Calculated properties

| compound | system | theory | remark | result |
|---|---|---|---|---|
| porous organosilicate glass (SiCOH) with two methyl groups to three Si (modelled as Si27C18O45H54) | reaction Si-CH3 + H2 → Si-H + CH4 of one molecule with one Si-CH3 bond, at one 1.84 Å bond picked for a low transition state, with the attacked Si bonded to 3 O and 1 C, and the leaving C to 3 H and 1 Si at angles of 109°, 111° and 112° to the bond, with the molecule beside it, before it reacts | r2SCAN+rVV10 | the glass is a bond-switching model | Si–C distance (attacked atom to leaving atom) 1.84 angstrom; distance of the molecule's attacking hydrogen atom from the attacked silicon atom 4.49 angstrom; d(H_attacking–H_transferred) 0.74 angstrom; C(leaving)–H(transferred) distance 3.56 angstrom |
| amorphous Si36N22C28H54 (SiCN:H, [H] = 39 at.%) | reaction Si-CH3 + NH3 → Si-NH2 + CH4 of one molecule with one Si-CH3 bond, for a single bond of 1.87 Å chosen as representative, the attacked Si having 1 N and 3 C nearest neighbours and the leaving C having 3 H and 1 Si at 105°, 113° and 116° to the bond, molecule adjacent prior to reaction | r2SCAN+rVV10 | the glass is a bond-switching model | Si–C distance (attacked atom to leaving atom) 1.95 angstrom; separation between the Si under attack and the incoming molecule's N 1.90 angstrom; N–H distance (N from the molecule, H the transferred atom) 1.02 angstrom; C(leaving)–H(transferred) distance 2.38 angstrom |
| hydrogenated amorphous silicon carbide (SiC:H) with 42% H (modelled as Si40C44H60) | reaction Si-C + H2O → Si-OH + H-C of one molecule with one Si-C bond, at one 1.88 Å bond picked as typical, with the attacked Si bonded to 4 C, and the leaving C to 2 H and 2 Si at angles of 107°, 108° and 111° to the bond, with the molecule beside it, before it reacts | r2SCAN+rVV10 | the glass is a bond-switching model | Si–C distance (attacked atom to leaving atom) 1.88 angstrom; separation between the Si under attack and the incoming molecule's O 4.49 angstrom; O–H distance (O from the molecule, H the transferred atom) 0.97 angstrom; C(leaving)–H(transferred) distance 3.21 angstrom |